DFT results

* orthorhombic ordered Ta0.5Nb0.5Al3 (Cmmm), hafnium atom occupying a niobium lattice site, doped at 1 in 4, biaxially strained by -0.75% in the (010) plane (tetragonal {001}): PBEsol substitution energy 0.22 eV
* C15 YIr2 (Fd-3m), palladium atom occupying an iridium lattice site, 1 out of 16: PET-MAD-S 1.6 (machine-learned potential) substitution energy -0.01 eV
* tetragonal PbSn2O3 (P4/nmm), bismuth atom occupying a tin lattice site (site 2 of 2), 1 out of 8: PBEsol (remark: doubtful: it includes the strain energy of another functional's geometry) substitution energy 1.27 eV
* trigonal Zr2TiN3 (P-3m1), hafnium atom occupying a zirconium lattice site, 1 out of 8: PBEsol (remark: doubtful) substitution energy 0.04 eV
* cubic ordered Sn0.75Si0.25C (P-43m), gallium atom occupying a tin lattice site, 1 out of 12: AM05 (remark: doubtful: it includes the strain energy of another functional's geometry) substitution energy 0.16 eV
* rhombohedral YSc3O6 (R3), tin atom occupying a scandium lattice site (site 1 of 3), 1 out of 12: PET-OMat-S (machine-learned potential) substitution energy 5.38 eV
* ferroelectric lithium tantalate, zinc atom occupying a lithium lattice site, 1 out of 8: PBE substitution energy 3.36 eV
* trigonal TaWMo3P5 (P3m1), boron atom occupying a phosphorus lattice site (site 4 of 5), 1 out of 20: LAK (remark: doubtful: it includes the strain energy of another functional's geometry) substitution energy 1.07 eV
* tetragonal BaTi2As2O (P4/mmm), phosphorus atom occupying an oxygen lattice site, 1 out of 4: BLYP (remark: doubtful: it includes the strain energy of another functional's geometry) substitution energy 5.25 eV
* NiAl3 (Cmmm), Ge substituting for Al (next to 10 Al and 2 Ni), 1 in 24: PBEsol substitution energy 0.27 eV
* trigonal Cs3Sb2Br9 (P-3m1), Ge substituting for Sb, 1 in 4: PBE+D3(BJ) (remark: doubtful: it includes the strain energy of another functional's geometry) substitution energy 0.51 eV
* BiSbSeTe2 (Cm), Cl substituting for Se (3-fold site), 1 in 6: r2SCAN+D3(BJ) (remark: doubtful) substitution energy -0.35 eV